TiN (space group Fm-3m), randomly placed Al atoms on Ti sites, 2.9 per 100 lattice sites, or 6% of the Ti sites by GGA-PBEsol → smallest nearest-neighbour separation between aluminum atoms 2.92 Å, smallest separation between any aluminum atom and its nearest titanium neighbour 2.96 Å, smallest separation between any aluminum atom and its nearest nitrogen neighbour 2.02 Å, smallest nearest-neighbour separation between titanium atoms 2.92 Å, smallest separation between any titanium atom and its nearest nitrogen neighbour 2.07 Å, smallest nearest-neighbour separation between nitrogen atoms 2.80 Å
W (tungsten) (space group Im3̄m), aluminum atoms randomly occupying tungsten lattice sites, 3.0 per 100 lattice sites by GGA-PBEsol → smallest nearest-neighbour separation between aluminum atoms 2.74 Å, smallest separation between any aluminum atom and its nearest tungsten neighbour 2.72 Å, smallest nearest-neighbour separation between tungsten atoms 2.67 Å
ScAl (space group Pm-3m), randomly placed Al vacancies, 6.1 per 100 lattice sites, or 12% of the Al sites by GGA-PBEsol → smallest nearest-neighbour separation between aluminum atoms 2.87 Å, smallest separation between any aluminum atom and its nearest scandium neighbour 2.79 Å, smallest nearest-neighbour separation between scandium atoms 3.07 Å
Ti (titanium) (space group P6₃/mmc), aluminum atoms randomly occupying titanium lattice sites, 12.0 per 100 lattice sites by GGA-PBEsol → smallest nearest-neighbour separation between aluminum atoms 2.77 Å, smallest separation between any aluminum atom and its nearest titanium neighbour 2.76 Å, smallest nearest-neighbour separation between titanium atoms 2.73 Å
Mo₂N (dimolybdenum nitride) (space group I4₁/amd), aluminum atoms randomly occupying molybdenum lattice sites, 3.1 per 100 lattice sites, or 5% of the Mo sites by GGA-PBEsol (remark: the perfect host distorts too; even the perfect host changes shape in PBEsol, so it may not keep this structure) → smallest nearest-neighbour separation between aluminum atoms 2.85 Å, smallest separation between any aluminum atom and its nearest nitrogen neighbour 1.97 Å, smallest separation between any aluminum atom and its nearest molybdenum neighbour 2.65 Å, smallest nearest-neighbour separation between nitrogen atoms 2.72 Å, smallest separation between any nitrogen atom and its nearest molybdenum neighbour 2.06 Å, smallest nearest-neighbour separation between molybdenum atoms 2.60 Å
amorphous Ir65Al35, melt-quenched by GGA-PBEsol (remark: a learned potential made the glass) → min. Al–Al NN distance 2.54 Å, minimum Al–Ir pair distance r_min 2.37 Å, min. Ir–Ir NN distance 2.50 Å
AlMo₃ (space group Pm3̄n), anti-site disordering, long-range order parameter 0.00, where 1 is ordered and 0 random by GGA-PBEsol → smallest nearest-neighbour separation between aluminum atoms 2.47 Å, smallest separation between any aluminum atom and its nearest molybdenum neighbour 2.48 Å, smallest nearest-neighbour separation between molybdenum atoms 2.29 Å